DFT results

crystal	space group	system	expt.	functional	remark	result
Mg3NiIn3Ge2	P-62m	(10-10) slab, t_film = 12.5 Å	-	HSE06	-	workfunction 3.89 eV
Ni4AuIn	F-43m	tin substituting for gold, on 1 of 4 sublattice sites	-	r2SCAN	not the ground state; doubtful	cell parameter a 6.812 angstrom; mean dopant–neighbour distance over the 16 closest atoms 2.863 angstrom; change in average atomic volume 1.371 %
IrNi5Zn4	P4/mmm	(101) slab, t_film = 7.8 Å	-	LDA	-	DOS near E_F (about ±0.2 eV) 0.804 states/eV per atom
YCr2O6	P-31m	(10-11) surface, 12.7 Å film	-	r2SCAN	-	mean nearest-neighbour (NN) spacing 1.813 angstrom; slab thickness d between the centres of the outermost atoms 11.88 angstrom; minimum distance between any two atoms 1.628 angstrom
silver aluminum sulfide	Pna2_1	(100) slab, t_film = 6.6 Å	-	LDA	-	CBM depth below vacuum 3.86 eV
SnGeTe3	Ima2	-	-	optB86b-vdW	-	DOS near E_F (about ±0.4 eV) 0.372 states/eV per atom
W2S2SeTe	P3m1	neutral sulfur vacancy (site 2 of 4), 36-atom supercell	-	HSE06	-	theoretical energy of the lowest unoccupied state relative to the highest occupied state 0.051 eV
AgInSn	P2/m	-	-	LDA	doubtful: it includes the strain energy of another functional's geometry	formation energy from the elements 0.04 eV per atom
K6MnTe4	P6_3mc	neutral manganese-on-tellurium antisite (7-fold site), 44-atom supercell	-	HSE06	doubtful: the moment doesn't fit the electron count, so bands are partly filled on this k-mesh	theoretical widest band gap in the vicinity of the Fermi level 1.337 eV; theoretical energy of the lowest unoccupied state relative to the highest occupied state 0.000 eV; net spin magnetic moment per cell 23.5 Bohr magnetons; largest atomic spin magnetic moment 4.614 Bohr magnetons
MgZrRhIn	F-43m	-	-	PBEsol	-	theoretical widest band gap in the vicinity of the Fermi level 0.470 eV; theoretical energy of the lowest unoccupied state relative to the highest occupied state 0.470 eV
Au4Ag5InSn2	P3m1	Ga substituting for Sn (site 1 of 2), 1 in 8	-	r²SCAN-L	-	DOS near E_F (about ±0.4 eV) 0.302 states/eV per atom
CrCuAl	P4/nmm	gallium substituting for aluminum, on 1 of 8 sublattice sites	-	r²SCAN+SOC	-	substitution energy E_sub 0.38 eV
selenium	Pm-3m	bromine substitutional, on 1 of 32 sublattice sites	-	HSE06	-	substitution energy E_sub 0.34 eV
Ta2SiGe3	Amm2	-	TaGe1.5Si0.5 (alloy): band gap = 0 eV (metallic, no gap)	SCAN+rVV10	-	theoretical bandgap 0.00 eV
AgBGeO4	I-4	(100) surface, 12.1 Å film	-	PBEsol	-	surface energy 1.23 J/m^2
AlB2-type titanium diboride	P6/mmm	tin substituting for titanium, on 1 of 8 sublattice sites	-	PET-OMat-S (machine-learned potential)	-	substitution energy E_sub 7.31 eV
BeCd4SSe4	R3m	(11-20) slab, t_film = 6.2 Å	-	PET-OMAD-S+D3(BJ) (machine-learned potential)	-	surface energy 0.56 J/m^2
Y6RuI10	P-1	neutral ruthenium-on-iodine antisite (site 2 of 5), supercell size: 34 atoms, reference: pure elements	-	PET-OMat-S (machine-learned potential)	-	ΔE_f 4.19 eV
MgAg2SiS4	I-42m	neutral magnesium-on-silicon antisite, supercell size: 32 atoms, reference: pure elements	-	HSE06	doubtful: it includes the strain energy of another functional's geometry	ΔE_f 1.67 eV
ScZr4TiSi4	P4/m	gallium substituting for silicon, on 1 of 16 sublattice sites	-	HSE06	-	DOS near E_F (about ±0.4 eV) 0.623 states/eV per atom
luzonite (Cu3AsS4)	-	nickel substituting for copper (site 1 of 2), on 1 of 15 sublattice sites	-	PBEsol	-	DOS near E_F (about ±0.4 eV) 0.339 states/eV per atom
Pb8S5Se3	P2/m	P substituting for Se (site 1 of 2), 1 in 6	-	r2SCAN	-	theoretical widest band gap in the vicinity of the Fermi level 0.399 eV; theoretical energy of the lowest unoccupied state relative to the highest occupied state 0.000 eV
Sr4RhAu	P4/mmm	-	-	r2SCAN	-	formation energy from the elements -0.38 eV per atom
NbSn2	I4/mcm	(101) slab, t_film = 8.6 Å	-	SCAN+rVV10	-	DOS near E_F (about ±0.2 eV) 0.535 states/eV per atom
SrSn2As2	R-3m	(11-20) slab, t_film = 4.2 Å	-	r2SCAN	-	CBM depth below vacuum 3.62 eV
Ta6SnPb	F4_132	-	-	r2SCAN	-	formation energy from the elements 0.06 eV per atom
KTe3O6F	R-3	neutral native oxygen interstitial, supercell size: 44 atoms, reference: pure elements	-	HSE06	-	ΔE_f 0.47 eV
GaPS3Se	P1	-	-	PBEsol	-	volume 22.9 A^3/atom
HfTiTe4	P2/m	nanosheet, N = 2 layers	-	optB88-vdW	-	workfunction 5.08 eV
GaAl3As4	Cm	B substituting for Ga (site 1 of 2), 1 in 4	undoped Ga0.25Al0.75As (alloy, F-43m): band gap = 2.0 eV (300 K, indirect, Schottky barrier photoresponse)	HSE06	-	theoretical widest band gap in the vicinity of the Fermi level 1.796 eV; theoretical energy of the lowest unoccupied state relative to the highest occupied state 1.796 eV
Ag4CuIn	P4/mmm	-	-	PBEsol	-	formation energy from the elements 0.03 eV per atom
Zr3PdAu2Zn3	P-62m	(10-10) slab, t_film = 19.3 Å	-	vdW-DF3-opt1	-	workfunction 4.28 eV